{"formula": "NaGaO2", "sg": "R-3m", "xc": "vdW-DF3-opt2", "calculated lowest direct band-gap energy E_dir [eV]": 3.288}